When TiPtSe3Te (space group P3m1) is calculated with r2SCAN+D3(BJ), the cell parameter a is 3.727 angstrom and the length of lattice vector c is 11.46 angstrom.
We ran PBEsol on titanium at the calcium position (Ti_Ca) in Ca2 In8 Pd1 (space group P4/mmm, #123) (12.5% Ti doping) and found that its cell parameter a is 4.643 angstrom, its length of lattice vector c is 11.92 angstrom, its average distance from the impurity site to the 13 nearest atoms is 3.195 angstrom and its change in cell volume per atom is -1.727 %.
We ran r2SCAN on I substituting for S in Sc4PSe2S (space group P2/m) (1 in 4) and found that its cell parameter a is 6.631 angstrom, its lattice parameter b is 3.810 angstrom, its length of lattice vector c is 6.666 angstrom, its average distance from the impurity site to the 6 nearest atoms is 2.917 angstrom and its change in cell volume per atom is 2.825 %.
When silver at the ruthenium position (Ag_Ru) (14-fold site) in Ge1 Ru6 Si5 (space group Pmmm, #47) (1 out of 12) is calculated with r2SCAN, the cell parameter a is 2.944 angstrom, the lattice parameter b is 5.902 angstrom, the length of lattice vector c is 8.877 angstrom, the average distance from the impurity site to the 14 nearest atoms is 2.776 angstrom and the change in cell volume per atom is 2.288 %.
We ran r2SCAN on Al6 Cu1 Ni1 Pt2 (space group P3m1, #156) and found that its cell parameter a is 4.156 angstrom and its length of lattice vector c is 10.08 angstrom.
When Ir1 Pd1 Ru1 (space group P3m1, #156) is calculated with r2SCAN, the cell parameter a is 2.715 angstrom, the length of lattice vector c is 13.33 angstrom, the theoretical density is 15.60 g/cm3, the average nearest-neighbor distance is 2.670 angstrom and the shortest interatomic distance d_min is 2.638 angstrom.
We ran r2SCAN on La substituting for Y in delafossite YCuO2 (space group R-3m) (1 in 7) and found that its cell parameter a is 3.577 angstrom, its length of lattice vector c is 16.99 angstrom, its average distance from the impurity site to the 6 nearest atoms is 2.420 angstrom and its change in cell volume per atom is 2.471 %.
We ran PBEsol on tin at the bismuth position (Sn_Bi) (12-fold site) in Ba2 Bi5 Ga1 (space group I4mm, #107) (1 out of 20) and found that its cell parameter a is 6.963 angstrom, its length of lattice vector c is 10.66 angstrom, its average distance from the impurity site to the 12 nearest atoms is 3.701 angstrom and its change in cell volume per atom is 1.065 %.
We ran PBEsol on a (10-10) film of Cr1 Ge1 (thickness ≈ 12 Å) and found that its cell parameter a is 4.117 angstrom, its lattice parameter b is 4.964 angstrom, its average nearest-neighbor distance is 2.415 angstrom and its vertical distance between the top and bottom atoms is 9.739 angstrom.
We ran r2SCAN on Ni4 Sb4 Sr3 (space group I-42m, #121) and found that its cell parameter a is 7.935 angstrom and its length of lattice vector c is 7.931 angstrom.
When indium at the gallium position (In_Ga) (9-fold site) in Ga4 Nb5 (space group P63/mcm, #193) (1 out of 16) is calculated with r2SCAN, the cell parameter a is 7.989 angstrom, the length of lattice vector c is 5.453 angstrom, the average distance from the impurity site to the 9 nearest atoms is 2.883 angstrom and the change in cell volume per atom is 1.096 %.
We ran r2SCAN on germanium at the indium position (Ge_In) (site 3 of 6) in As4 Ga1 In6 P3 (space group R3m, #160) (16.7% Ge doping) and found that its cell parameter a is 4.222 angstrom, its length of lattice vector c is 70.59 angstrom, its average distance from the impurity site to the 4 nearest atoms is 2.455 angstrom and its change in cell volume per atom is -2.042 %.